ThZnAsN (space group No. 129), temperature: 300, grain: 20; r2SCAN meta-GGA; largest eigenvalue of κ_lat (r2SCAN, phonon BTE, T = 300 K) 10.82 W/(m·K); mean κ_lat at 300 K with no phonon–isotope scattering (r2SCAN phonon BTE) 8.03 W/(m·K); four-phonon (4ph) share of scattering among the phonons responsible for heat transport at 300 K from the Peierls–Boltzmann equation in r2SCAN 8.0 %; mean free path above which phonons carry half of the heat at 300 K (Boltzmann transport, r²SCAN) 21.7 nm; BTE-calculated LTC along the a axis at 300 K using r2SCAN 10.82 W/(m·K); phonon thermal conductivity along b at 300 K from r²SCAN Boltzmann transport calculations 10.82 W/(m·K)
Ag2InGaTe2Se2 (space group No. 5); r2SCAN+rVV10; largest eigenvalue of κ_lat (r2SCAN, phonon BTE, T = 300 K) 0.67 W/(m·K)